First-principles data

With r2SCAN meta-GGA, we obtain for CaPd₅Si (space group P4/mmm) an avg. Bader vol. (Ca) of 11.4 Å3, an avg. Bader vol. (Pd) of 18.5 Å3 and an avg. Bader vol. (Si) of 10.0 Å3. With r2SCAN+rVV10, we obtain for CsPa₂Br₈ (space group P1̄) an avg. Bader vol. (Cs) of 39.6 Å3, an avg. Bader vol. (Pa) of 22.1 Å3 and an avg. Bader vol. (Br) of 39.7 Å3. With r2SCAN+rVV10, we obtain for C3H4N9O3Rb (space group P-1) an avg. Bader vol. (Rb) of 26.6 Å3, an avg. Bader vol. (C) of 6.7 Å3, an avg. Bader vol. (O) of 17.7 Å3, an avg. Bader vol. (N) of 12.4 Å3 and an avg. Bader vol. (H) of 3.6 Å3. With r2SCAN meta-GGA, we obtain for Cu₃OF₅ (space group P1) an avg. Bader vol. (Cu) of 8.5 Å3, an avg. Bader vol. (O) of 12.5 Å3 and an avg. Bader vol. (F) of 12.1 Å3. Calculations on ScCuAgGa (space group F4̄3m) with r2SCAN meta-GGA yield an avg. Bader vol. (Sc) of 10.8 Å3, an avg. Bader vol. (Cu) of 16.4 Å3, an avg. Bader vol. (Ag) of 19.9 Å3 and an avg. Bader vol. (Ga) of 17.1 Å3. With r2SCAN meta-GGA, we obtain for RhAu₅ (space group Cm) an avg. Bader vol. (Rh) of 15.3 Å3 and an avg. Bader vol. (Au) of 17.3 Å3. With r2SCAN meta-GGA, we obtain for Ti₃Ru (space group Immm) an avg. Bader vol. (Ti) of 12.8 Å3 and an avg. Bader vol. (Ru) of 24.4 Å3. Calculations on La₄Ni₂In₃ (space group P2/m) with r2SCAN meta-GGA yield an avg. Bader vol. (La) of 24.7 Å3, an avg. Bader vol. (Ni) of 19.9 Å3 and an avg. Bader vol. (In) of 33.4 Å3. Calculations on AcCoAsO₆ (space group C2) with r2SCAN+U yield an avg. Bader vol. (Co) of 6.7 Å3, an avg. Bader vol. (Ac) of 22.1 Å3, an avg. Bader vol. (As) of 5.9 Å3 and an avg. Bader vol. (O) of 13.1 Å3. Calculations on Cs6SF4 (space group Cmcm) with r2SCAN+rVV10 yield an avg. Bader vol. (Cs) of 36.4 Å3, an avg. Bader vol. (S) of 39.6 Å3 and an avg. Bader vol. (F) of 17.7 Å3. With r2SCAN meta-GGA, we obtain for Ca₄In₂Ga (space group R3̄m) an avg. Bader vol. (Ca) of 17.3 Å3, an avg. Bader vol. (In) of 56.3 Å3 and an avg. Bader vol. (Ga) of 34.2 Å3. With r2SCAN meta-GGA, we obtain for Fe₃NiRh₄ (space group Pmmm) an avg. Bader vol. (Fe) of 10.1 Å3, an avg. Bader vol. (Ni) of 10.8 Å3 and an avg. Bader vol. (Rh) of 16.1 Å3. Calculations on ZrNiAs₂ (space group P4/nmm) with r2SCAN meta-GGA yield an avg. Bader vol. (Zr) of 13.8 Å3, an avg. Bader vol. (Ni) of 11.7 Å3 and an avg. Bader vol. (As) of 19.8 Å3. With r2SCAN meta-GGA, we obtain for MnCuAu₅ (space group P4/mmm) an avg. Bader vol. (Mn) of 11.0 Å3, an avg. Bader vol. (Cu) of 10.7 Å3 and an avg. Bader vol. (Au) of 19.6 Å3. Calculations on Cu₂MnGaS₄ (space group I4̄2m) with r2SCAN meta-GGA yield an avg. Bader vol. (Cu) of 13.4 Å3, an avg. Bader vol. (Mn) of 13.2 Å3, an avg. Bader vol. (Ga) of 12.4 Å3 and an avg. Bader vol. (S) of 24.6 Å3. With r2SCAN meta-GGA, we obtain for Cs2CdSn (space group Cmcm) an avg. Bader vol. (Cs) of 45.4 Å3, an avg. Bader vol. (Cd) of 40.9 Å3 and an avg. Bader vol. (Sn) of 55.7 Å3. With r2SCAN+rVV10, we obtain for Rb₄HgP₂S₈ (space group P1̄) an avg. Bader vol. (Rb) of 27.6 Å3, an avg. Bader vol. (Hg) of 26.1 Å3, an avg. Bader vol. (P) of 10.2 Å3 and an avg. Bader vol. (S) of 32.5 Å3. Calculations on Ni₂Pd₃Pt₃ (space group Immm) with r2SCAN meta-GGA yield an avg. Bader vol. (Ni) of 10.0 Å3, an avg. Bader vol. (Pd) of 14.2 Å3 and an avg. Bader vol. (Pt) of 16.7 Å3. With r2SCAN meta-GGA, we obtain for Ti₄Ta₂Ge₅ (space group Ibam) an avg. Bader vol. (Ti) of 11.3 Å3, an avg. Bader vol. (Ta) of 15.4 Å3 and an avg. Bader vol. (Ge) of 20.5 Å3. Calculations on NaSb(SO₄)₂ (space group C2/m) with r2SCAN meta-GGA yield an avg. Bader vol. (Na) of 8.8 Å3, an avg. Bader vol. (Sb) of 15.9 Å3, an avg. Bader vol. (S) of 3.7 Å3 and an avg. Bader vol. (O) of 16.5 Å3. With r2SCAN+rVV10, we obtain for C₉H₁₄BrN (space group P2₁) an avg. Bader vol. (C) of 10.2 Å3, an avg. Bader vol. (H) of 6.1 Å3, an avg. Bader vol. (N) of 13.0 Å3 and an avg. Bader vol. (Br) of 45.0 Å3. With r2SCAN+rVV10, we obtain for K₄Pa₃USe₈ (space group R3̄m) an avg. Bader vol. (K) of 21.0 Å3, an avg. Bader vol. (Pa) of 22.9 Å3, an avg. Bader vol. (U) of 22.7 Å3 and an avg. Bader vol. (Se) of 36.3 Å3. Calculations on K₅(CN₂)₃ (space group Im3̄m) with r2SCAN meta-GGA yield an avg. Bader vol. (K) of 20.0 Å3, an avg. Bader vol. (C) of 8.6 Å3 and an avg. Bader vol. (N) of 21.0 Å3. With r2SCAN meta-GGA, we obtain for Ga₂TiO₅ (space group C2/c) an avg. Bader vol. (Ga) of 7.2 Å3, an avg. Bader vol. (Ti) of 6.8 Å3 and an avg. Bader vol. (O) of 12.0 Å3.